ThTeS (No. 129) | DFT-r2SCAN | mean atomic volume 27 Å3/atom